Computed values

Q: What does RPBE give for the (30-34) symmetric tilt boundary about the [1-210] axis in hexagonal close-packed Ti (remark: not checked against measurements)?
A: The separation energy is 2.94 J m-2.